ZrTiCoSi₂(100) surface (I-4m2), thickness t = 3.8 Å; r2SCAN meta-GGA (remark: doubtful: it includes the strain energy of another functional's geometry); surface energy σ: 1.81 J/m^2
Janus SnSSe (P3m1), sheet, 1 layer; rev-vdW-DF2 (remark: doubtful); electron affinity: 5.63 eV
CsRbFCl (P4mm), neutral point defect V_Cl, 32-atom supercell; DFT-LDA (remark: doubtful); total spin magnetic moment of the cell: 0.000 μ_B; maximum local spin moment: 0.000 μ_B
Tl₃SbS₃ (R3m), point defect P_S, 1/12 substitution; DFT (PBEsol) (remark: doubtful: the moment doesn't fit the electron count, so bands are partly filled on this k-mesh); total spin magnetic moment of the cell: 0.826 μ_B; maximum local spin moment: 0.221 μ_B
Pd (Fm-3m), point defect Au_Pd, 1/27 substitution; DFT (PBE); substitution energy: -0.17 eV
TaWN₂(100) surface (Imm2), thickness t = 7.2 Å; optB88-vdW; work function Φ: 4.82 eV
TiCl4 (C2/c); DFT-LDA (remark: doubtful); directionally averaged hole effective mass (harmonic mean): 1.087 m₀
AuAg₉In₂ (P4/mmm), point defect Pt_Ag (site 3 of 4), dopant: Pt, 5.56%; DFT (PBEsol) (remark: doubtful); D(E) averaged from about 0.4 eV below to about 0.4 eV above E_F: 0.277 states/eV per atom
CaMnSi (P4/nmm), (100) surface, 7.8 Å film; DFT (PBEsol); calculated band gap: 0.00 eV
orthorhombic AgF₂, 2D sheet, layer count 4; r2SCAN+D3(BJ); work function Φ: 6.98 eV
Ta2NbC3 (P-3m1), V substituting for Nb, 1 in 4; r2SCAN meta-GGA; substitution energy: 0.53 eV
In₄AlAs₅ (R3m); PBEsol+D3(BJ) (remark: doubtful: it includes the strain energy of another functional's geometry); E_form: -0.19 eV/atom
Al3Ag (Pm-3m), (111) surface, 9.4 Å film; DFT (PBE) (remark: doubtful); D(E) averaged from about 0.2 eV below to about 0.2 eV above E_F: 0.355 states/eV per atom
Co₂NiSi₆(100) surface (Immm), thickness t = 7.5 Å; DFT (PBEsol); work function Φ: 5.08 eV
Ta2PdS6 (C2/m), neutral Pd-on-Ta antisite, 27-atom cell, from the pure elements; DFT-LDA (remark: doubtful: it includes the strain energy of another functional's geometry); formation energy E_f: 4.41 eV
Bi₂Sb₂Se₃Te₃(010) surface (Cm), thickness t = 4.2 Å; HSE06@PBE; calculated E_g (direct): 2.378 eV